## bixbyite In2O3 in Ia-3, Si on In's site, site 8a at 0 0 0
r2SCAN with HSE06 band edges results
remark: further charges may be stable
donor level (0/1+) below Ec: 0.03 eV

## telluropalladinite (Pd₉Te₄), (001) face, Te-terminated, with Pd₄Te beneath
r2SCAN results
E_vac − EF: 4.68 eV